1. Mg on In's site near the interface of amorphous Al2O3 on bixbyite In2O3(001), 3.8 Å into the bixbyite In2O3 from interface 1: HSE (remark: one site in one model; a metastable level; involves a charge at which the stack's own anions bond to each other; this method missed its lab check) +1/0 thermodynamic transition level with respect to the VBM of bixbyite In2O3 1.28 eV